1. gas-phase reaction Zr(OEt)4 + HF → ZrF(OEt)3 + EtOH: transition-state theory on PBE0-D3(BJ) (remark: not checked against measurements; the reactants first form a complex; the barrier from the reactants' complex may be much higher) log10 of the pseudo-first-order rate constant in s⁻¹ at 100 Pa of co-reactant and 300 °C 6.4, log10 of the pseudo-first-order rate constant in s⁻¹ at 100 Pa of co-reactant and 400 °C 5.9
2. a Si dangling bond (backed by three O) near the interface of SiO2 on Si0.75Ge0.25(001) strained to Si, 3.6 Å into the amorphous SiO2 from interface 2, total charge 0, reaction: Si-F + H2O → Si-OH + HF: r²SCAN + transition-state theory with a kT/h prefactor (remark: one path at one site in one model; not checked against measurements) log10 k$_{f}$ (k$_{f}$ in s⁻¹, ZPE-corrected) at 125 °C -1.5, log10 k$_{f}$ (k$_{f}$ in s⁻¹, ZPE-corrected) at 400 °C 4.6
3. amorphous InGaZnO$_{4}$ with a low mass density of 5.24 g cm⁻³, O atom (bonded to 1 Ga and 3 Zn; 3.07 Å from the defect) at an O vacancy holding two H (charge +2; as one H on metal and a hydroxyl; the missing O was bonded to 2 In and 2 Zn; nearest metals Zn at 1.9 Å, Zn at 2.0 Å, In at 2.3 Å, In at 2.7 Å and Ga at 3.5 Å): LAK on r²SCAN geometries (remark: such values missed their lab check; a learned potential made the glass; the sign means little, as η is near 1) NQCC C_Q for ¹⁷O -2.79 MHz
4. the reaction TiCpCl3(g) + 3 Al(CH3)3(g) → TiAl(s) + AlCp(g) + AlCl3(g) + 9/4 C2H4(g) + 9/2 CH4(g): CCSD(T) with measured sublimation enthalpies and rev-vdW-DF2's formation energy of the solid reaction enthalpy at 298 K 0.83 eV
5. isolated neutral Rh–Bi diatomic system, lowest state found, E(AB) − E(A) − E(B): scalar-relativistic r²SCAN (remark: not checked against measurements) pair potential V(r) at r = 0.9 Å 499.7 eV, pair potential V(r) at r = 1 Å 318.1 eV, pair potential V(r) at r = 1.1 Å 206.3 eV
6. In-Ga-Zn oxide (amorphous, 3:1:2 metal atomic ratio), O atom (neighbours Zn at 1.92 Å (which has 4 O), Zn at 2.07 Å (5 O), In at 2.15 Å (5 O), In at 2.24 Å (6 O); 2.36 Å from the defect) with the most spin in its sphere at interstitial H (charge 0; as H on metal; nearest metals Zn at 1.7 Å, In at 1.9 Å, In at 2.8 Å, Zn at 2.9 Å and Zn at 3.0 Å): r2SCAN meta-GGA (remark: a learned potential made the glass; the structure isn't a minimum in HSE06; this form is never the stable one in HSE06) s-orbital spin population in the atom's PAW sphere 0.003 electrons, p spin population ρ$_{p}$ inside the atom's PAW sphere 0.158 electrons
7. aqueous equilibrium [Co(H2O)6]²⁺ + C2H4O7P2⁴⁻ ⇌ [Co(C2H4O7P2)(H2O)4]²⁻ + 2 H2O, ligand, in any protonation state: 1-hydroxyethane-1,1-diphosphonate: PBE0-D3(BJ)/SMD//B3LYP-D4 with 12 explicit outer waters (remark: the same calculation in ωB97M-V/SMD missed its lab check; the method's mean absolute error on like measurements is 2.2 log units) base-10 logarithm of the binding constant K at 25 °C 17.2
8. cubic diamond (C), Pb substitutional (Pb$_{C}$), each chemical potential set to the energy per atom of the pure element: HSE06 hybrid DFT (remark: not converged with the cell's size; not checked against measurements) formation energy with the Fermi level at midgap 17.09 eV, q minimizing the formation energy E$_{f}$(q) at E$_{F}$ = E$_{g}$/2 above the VBM 0.00 e, formation energy in the 0 charge state with the Fermi level at the valence band maximum 17.09 eV
9. surface-bound CH$_{3}$CN on silicon-terminated CoSi$_{2}$(111): rev-vdW-DF2 (remark: this method missed its lab check on binding energies) adsorption free energy in the harmonic approximation at 200 °C and 10 Pa 0.05 eV, adsorption free energy in the harmonic approximation at 300 °C and 10 Pa 0.31 eV, adsorption free energy in the harmonic approximation at 400 °C and 10 Pa 0.57 eV
10. alpha-GaN, H–N complex (H$_{i}$–N$_{i}$), global-minimum configuration found for each charge state: HSE06 hybrid DFT (remark: not checked against measurements) minimum eigenvalue of the elastic dipole tensor P(q = +1), electron chemical potential at the VBM (positive for a defect that expands the host) 13.9 eV, intermediate principal value of the elastic dipole tensor (positive = expansive) for charge state +1, Fermi level at the VBM 14.3 eV, largest principal elastic dipole component, q = +1, Fermi level referenced to and set at the VBM (positive sign for lattice dilation) 24.9 eV
11. gaseous GeClI2, name: chlorodiiodogermyl radical: binary-encounter-Bethe (BEB) theory on Hartree-Fock orbitals with an ωB97M-V threshold (remark: not checked against measurements) total electron ionization (EI) cross-section maximum 16.3 Å², E(σ$_{max}$) for electron-impact ionization 58 eV
12. Ru$_{2}$Al$_{3}$ [I4/mmm, tetragonal], site-exchange disorder, S$_{LRO}$ = 0.50, versus 1 for the ordered crystal and 0 for random site occupancy, static ions, orientational average: PBEsol + Kubo-Greenwood (remark: not checked against measurements; run without spin, though such a defect may be magnetic; a cell changed shape, which a film might not allow) residual electrical resistivity 238 uOhm cm
13. sinoite (Si$_{2}$N$_{2}$O), H in an interstitial position (H$_{i}$), q = -1: r2SCAN meta-GGA (remark: such values missed their lab check) initial-state O 1s core-level binding energy shift relative to the pristine crystal for an atom 2.2 Å from the defect center -1.37 eV, initial-state ΔE$_{B}$(N 1s) w.r.t. perfect crystal (avg. of 2 atoms at r = 2.4 Å from defect center, lower-valued of 2 site types at this r) -1.14 eV, initial-state ΔE$_{B}$(N 1s) w.r.t. perfect crystal (one atom at r = 2.4 Å from defect center, higher-valued of 2 site types at this r) -0.69 eV, initial-state O 1s core-level binding energy shift relative to the pristine crystal for an atom 2.6 Å from the defect center -0.53 eV, initial-state N 1s core-level binding energy shift relative to the pristine crystal for an atom 3.1 Å from the defect center -0.55 eV, initial-state N 1s core-level binding energy shift relative to the pristine crystal for an atom 3.3 Å from the defect center -0.36 eV
14. H-transfer step from adsorbed CH$_{2}$CH(CH$_{2}$)O to the Mo(111) surface, CH$_{2}$CH(CH$_{2}$)O* → CH$_{2}$CH(CH)O* + H*: rev-vdW-DF2 (remark: not checked against measurements) surface reaction energy ΔE, each adsorbate in its own cell -0.18 eV
15. t-ZrO$_{2}$ (110) slab in vacuum (P42/nmc, 4 cation layers), indexing cell: 3.6 × 3.6 × 5.2 Å, in-plane lattice: relaxed, reference area: as cut, surfaces: bare, symmetry: fixed: one-shot HSE06 on r²SCAN+rVV10 orbitals and geometries (remark: not checked against measurements; keeps its phase only while its symmetry is held; the k-mesh can miss a band edge) ionization energy averaged over both surfaces 8.32 eV, E$_{vac}$ − E$_{CBM}$ averaged over both faces 3.63 eV, computed electronic band gap (counting any surface states) 4.7 eV
16. In-Ga-Zn oxide (amorphous, 1:1:4 metal atomic ratio), Ga atom (bonded to 4 O at 1.81 to 1.87 Å), defect-free, melt-quenched sample 1: r2SCAN meta-GGA (remark: such values missed their lab check; a learned potential made the glass; the sign means little, as η is near 1) ⁷¹Ga quadrupole coupling C_Q (eQV_zz/h) 12.9 MHz, quadrupole asymmetry parameter η 0.92